First-principles data

| compound | space group | system | method | remark | result |
|---|---|---|---|---|---|
| (11-20) ZnRhSr2 surface | R3m | 6.5 Å film | DFT (PBEsol) | doubtful | DOS near EF (about ±0.2 eV) 0.600 states/eV per atom |
| Sn2Ga3PtCa3 | P-62m | - | r2SCAN+SOC | - | DOS near EF (about ±0.2 eV) 0.305 states/eV per atom |
| Ca2Ru3O8 | C2/m | (110) surface, 14.9 Å film | DFT (r2SCAN) | - | DOS near EF (about ±0.2 eV) 0.265 states/eV per atom; maximum local spin moment 1.250 Bohr magnetons |
| (10-11) Ag6Pd7 surface | R-3m | 4.4 Å film | DFT (PBEsol) | - | DOS near EF (about ±0.2 eV) 0.923 states/eV per atom |
| (100) IrUSi3 surface | I4mm | 6.2 Å film | PBEsol+D3(BJ) | - | DOS near EF (about ±0.2 eV) 1.648 states/eV per atom; spin polarisation in the vicinity of the Fermi level 63.71 %; maximum local spin moment 2.062 Bohr magnetons |
| (100) IrMg2Si2 surface | P4/mbm | 12.4 Å film | hybrid DFT (HSE06) | - | DOS near EF (about ±0.2 eV) 0.313 states/eV per atom |
| (10-10) OsHfAs surface | P-62m | 22.5 Å film | DFT (PBEsol) | doubtful: the cells may differ in a second way, such as a distortion that only some of them made, so their differences needn't come from the stated change | DOS near EF (about ±0.2 eV) 0.544 states/eV per atom |
| (101) Zn4Ni5Ir surface | P4/mmm | 7.8 Å film | DFT (r2SCAN) | - | DOS near EF (about ±0.2 eV) 0.753 states/eV per atom |
| (100) InMg2SrGe surface | I4mm | 4.5 Å film | DFT (PBEsol) | - | DOS near EF (about ±0.2 eV) 0.548 states/eV per atom |
| Sn3PdBa | I4mm | - | DFT (r2SCAN) | - | DOS near EF (about ±0.2 eV) 0.333 states/eV per atom |
| (110) VK2Br6 surface | C2/m | 11.7 Å film | DFT (PBEsol) | - | DOS near EF (about ±0.2 eV) 0.736 states/eV per atom; spin polarisation in the vicinity of the Fermi level 100 %; maximum local spin moment 1.050 Bohr magnetons |
| NiPt2Y3 | - | (110)-oriented film, about 12 Å thick ({110} on the underlying cubic axes), with Co for the outermost Pt | SG4 | - | DOS near EF (about ±0.2 eV) 0.785 states/eV per atom |
| (001) Ti2Ge surface | I4/mmm | 21.4 Å film | LDA (VWN) | - | DOS near EF (about ±0.2 eV) 1.122 states/eV per atom |
| (010) AlNi2P surface | P21/c | 8.2 Å film | hybrid DFT (HSE06) | - | DOS near EF (about ±0.2 eV) 0.283 states/eV per atom |
| Cr2FeAl | F-43m | (110) surface, 8.0 Å film | optB86b-vdW | doubtful | DOS near EF (about ±0.2 eV) 0.898 states/eV per atom; spin polarisation in the vicinity of the Fermi level -34.12 %; maximum local spin moment 2.452 Bohr magnetons |
| AlCr | - | (110)-oriented film, about 11 Å thick, with In for the outermost Al | DFT (LDA) | doubtful | DOS near EF (about ±0.2 eV) 0.825 states/eV per atom; spin polarisation in the vicinity of the Fermi level 1.24 %; maximum local spin moment 2.236 Bohr magnetons |
| WTaS2Se2 | Cm | atomically thin sheet, 2 layers | r2SCAN+D3(BJ) | - | DOS near EF (about ±0.2 eV) 0.430 states/eV per atom |
| (100) Ru2CaAs2 surface | I4/mmm | 8.3 Å film | MGGAC | - | DOS near EF (about ±0.2 eV) 0.505 states/eV per atom |
| (001) In4CuAg2 surface | C2/m | 5.4 Å film | hybrid DFT (HSE06) | - | DOS near EF (about ±0.2 eV) 0.475 states/eV per atom |
| (100) Mg2BaSi2 surface | I4/mmm | 13.8 Å film | HSEsol | - | DOS near EF (about ±0.2 eV) 0.131 states/eV per atom |
| NbCrN | P4/nmm | (110) surface, 4.2 Å film | DFT (PBEsol) | - | DOS near EF (about ±0.2 eV) 0.671 states/eV per atom |
| Zr4Ag | I4/m | (110) surface, 5.0 Å film | TM | - | DOS near EF (about ±0.2 eV) 1.627 states/eV per atom |
| (100) In3Ag8 surface | C2/m | 13.5 Å film | OFR2 | - | DOS near EF (about ±0.2 eV) 0.339 states/eV per atom |
| (100) Cu7Ag2 surface | C2/m | 15.6 Å film | DFT (r2SCAN) | - | DOS near EF (about ±0.2 eV) 0.280 states/eV per atom |
| Ru2PrP2 | I4/mmm | - | DFT (r2SCAN) | - | DOS near EF (about ±0.2 eV) 0.536 states/eV per atom; spin polarisation in the vicinity of the Fermi level 27.78 %; maximum local spin moment 1.994 Bohr magnetons |
| (100) In2Ag2AuPd2 surface | C2/m | 13.7 Å film | DFT (PBEsol) | - | DOS near EF (about ±0.2 eV) 0.349 states/eV per atom |
| (100) Ga2AuPt2 surface | P4/mbm | 14.8 Å film | DFT (LDA) | - | DOS near EF (about ±0.2 eV) 0.262 states/eV per atom |
| Y6C2NTe3 | C2/m | (010) surface, 5.6 Å film | SOGGA | - | DOS near EF (about ±0.2 eV) 0.582 states/eV per atom |
| Ni3GeTe2 | P63/mmc | atomically thin sheet, 1 layer | HSE06+D3(BJ) | - | DOS near EF (about ±0.2 eV) 0.392 states/eV per atom |
| (0001) GaSb surface | R-3m | 14.2 Å film | DFT (r2SCAN) | - | DOS near EF (about ±0.2 eV) 0.602 states/eV per atom |
| (10-11) Al6CuLa2Si4 surface | R-3m | 10.8 Å film | DFT (r2SCAN) | - | DOS near EF (about ±0.2 eV) 0.306 states/eV per atom |
| RhTi7 | Immm | - | vdW-DF2 | - | DOS near EF (about ±0.2 eV) 1.431 states/eV per atom |